Calculated properties

Task: estimate the r2SCAN on r2SCAN+rVV10 geometries result for a Cl atom (in Cl2Hf; bonded to Hf, and to Hf of the surface) of the adsorbed product of the step O-H* + O-HfCl3* → (O)2HfCl2* + HCl (earlier: HfCl4 binds at O-H and loses Cl as HCl) on amorphous HfO2 with 6.7 OH groups/nm² (coverage 0.84 per nm²) (remark: one small patch, and a learned potential made the glass; the product may have lower forms).
Answer: Bader charge of Cl (ground state) -0.70 e, Bader charge of Cl (with the core hole, counting its charge) 0.04 e and adsorbate's gain of Bader electrons with the core hole (which overstates the charge transfer) 0.25